DFT results

When a Ga atom (neighbours O at 1.79, 1.88 and 1.88 Å; H at 1.62 Å; nearest metal Ga at 3.09 Å; 1.62 Å from the defect) at an O vacancy holding one H (charge +1; as H on metal; the missing O was bonded to 3 Ga; nearest metals Ga at 1.9 Å, Ga at 2.0 Å, Ga at 2.4 Å, Ga at 2.8 Å and Ga at 3.6 Å) in am-Ga$_2$O$_3$ is calculated with r²SCAN ΔSCF (remark: not checked against measurements; a learned potential made the glass; without the cell's charged background, about 0.2 eV higher per unit of positive charge), the ΔBE(Ga 2p) relative to the Ga mean in the defect-free film is 0.14 eV.